{"formula": "Y₅Ge₆", "sg": "Cmmm, #65", "xc": "r2SCAN+rVV10", "formation energy [eV/atom]": -0.90}
{"formula": "Ge₃C₆O₆N₂H₁₄", "sg": "P2₁2₁2, #18", "xc": "HSE06+D3", "formation energy [eV/atom]": -0.65}
{"formula": "LaNiCd", "sg": "Cmcm, #63", "xc": "PBEsol", "formation energy [eV/atom]": -0.34}
{"formula": "NdBO3", "sg": "P-1", "xc": "r2SCAN", "formation energy [eV/atom]": -3.29}